Simulation summary

r2SCAN+D3(BJ)-ATM run on KHfF5 (space group Immm) (remark: without LO-TO splitting) finished: highest zone-center phonon frequency = 614 cm⁻¹
r2SCAN run on SrZrP2O8 (space group No. 12) (remark: without LO-TO splitting) finished: highest zone-center phonon frequency = 1205 cm⁻¹
PBEsol run on InAlBSb3 (space group No. 156) (remark: without LO-TO splitting) finished: highest zone-center phonon frequency = 526 cm⁻¹
HSE06 run on CaNb2Pt2 (space group No. 139) (remark: without LO-TO splitting) finished: highest zone-center phonon frequency = 210 cm⁻¹
r2SCAN run on ordered InP0.25As0.5Sb0.25 (space group No. 160) (remark: without LO-TO splitting) finished: highest zone-center phonon frequency = 309 cm⁻¹
r2SCAN run on BaHgSe2 (space group Amm2), +1% uniaxial strain along [100] (remark: without LO-TO splitting) finished: highest zone-center phonon frequency = 237 cm⁻¹
HISS run on ordered Sr1.75Ca0.25As (space group No. 160) (remark: without LO-TO splitting) finished: highest zone-center phonon frequency = 185 cm⁻¹
LDA run on Mg2HgPb (space group No. 225) (remark: without LO-TO splitting) finished: highest zone-center phonon frequency = 168 cm⁻¹